First-principles data

Task: estimate the DFT-PBE result for YHF in F-43m (at 12 GPa).
Answer: electronic density of states near the Fermi level (within about 0.2 eV) 0.378 states/eV per atom and mean carrier speed at the Fermi energy 4.647 10⁵ m/s

Q: What does DFT-PBE give for Y2RhZn in P4/mmm (+3% biaxial strain in the (001) plane) (remark: doubtful)?
A: The electronic density of states near the Fermi level (within about 0.2 eV) is 0.740 states/eV per atom, the mean carrier speed at the Fermi energy is 4.596 10⁵ m/s and the energy relative to the unstrained structure is 14.14 meV/atom.

Q: What does DFT-PBEsol give for La2FeCoSi2 in P-4m2 (-1.5% biaxial strain in the (001) plane) (remark: doubtful: the average over energy may be far from the value at the Fermi level itself, and can even change the other way)?
A: The electronic density of states near the Fermi level (within about 0.2 eV) is 0.488 states/eV per atom.

Q: What does DFT (LDA) give for HfMoCAs in P3m1?
A: The electronic density of states near the Fermi level (within about 0.2 eV) is 0.457 states/eV per atom and the mean carrier speed at the Fermi energy is 3.395 10⁵ m/s.